Computed values

A C atom (in C9H17N2O3Ti; bonded to H, 2 C and Ti) of the adsorbed product of the step O-Ti(C5H5)(NMe2)2* + O3 → O-Ti(NMe2)2(C5H5O3)* (earlier: TiCp(NMe2)3 binds at O-H and loses NMe2 as HNMe2) on (101) face of alpha-cristobalite SiO₂ carrying 4.9 hydroxyls per square nanometre as single silanols (areal coverage of 0.61 per square nanometer) was studied in r2SCAN ΔSCF on r2SCAN+rVV10 geometries (remark: not checked against measurements; the product may have lower forms), where its core-level C 1s binding-energy shift (relative to C bonded to H, 2 C and Ti in gaseous TiCp(NMe2)3) equals -0.29 eV, its initial-state part of the C 1s shift (relative to C bonded to H, 2 C and Ti in gaseous TiCp(NMe2)3) equals 0.36 eV and its final-state (screening) part of the C 1s shift (relative to C bonded to H, 2 C and Ti in gaseous TiCp(NMe2)3) equals -0.65 eV.
A C atom (in CHO2; bonded to H and 2 O) of reacted HCOOH (split into CHO2 (on Hf) and H (on O)) on monoclinic HfO₂(001) hydroxylated to 7.6 bridged OH groups/nm² (areal coverage of 0.95 per square nanometer) was studied in PBEsol ΔSCF on r2SCAN+rVV10 geometries (remark: not checked against measurements; other products may be lower; less sure, as electrons probably drifted into a level that the hole pulls down), where its ΔBE(C 1s) vs. C bonded to H and 2 O in HCOOH(g) equals -2.11 eV.